| compound | symmetry | expt. | method | ΔEf [eV atom⁻¹] |
|---|---|---|---|---|
| trigonal indium(II) selenide (InSe) | P-3m1, No. 164 | InSe (phase not stated): formation enthalpy = -28 kcal/mol, or -0.607 eV/atom (298 K) | r2SCAN+rVV10 | -0.65 |
| ZrTi15O32 | P-4m2 | - | r2SCANh | -3.38 |